DFT results

At the PBEsol ΔSCF on r2SCAN+rVV10 geometries level, a Hf atom (in Cl3Hf; bonded to 3 Cl, and to 3 O of the surface) of the adsorbed product of the step O-H* + HfCl4 → O-HfCl3* + HCl on hydroxylated monoclinic HfO2(001), with 7.6 bridging OH per nm² (coverage 0.95 per nm²) (remark: not checked against measurements; the product may have lower forms; less sure for a transition metal in a compound) shows a ΔBE(Hf 4f7/2) vs. gas-phase HfCl4 (reference Hf bonded to 4 Cl) of -2.39 eV.